Simulation summary

## amorphous In-Ga-Zn oxide (In:Ga:Zn = 1:2:1), O atom (bonded to 1 In, 2 Ga and 1 Zn; 3.32 Å from the defect) at interstitial H (charge -1; as a hydroxyl; nearest metals Ga at 2.5 Å, Ga at 2.6 Å, Ga at 2.6 Å, Ga at 2.6 Å and In at 2.6 Å)
DFT (r2SCAN) results
remark: such values missed their lab check; a learned potential made the glass; metals trap two of the electrons, and in HSE06 such forms are almost never as stable as charge +1
quadrupole coupling C_Q of ¹⁷O: 2.13 MHz
field-gradient asymmetry η: 0.36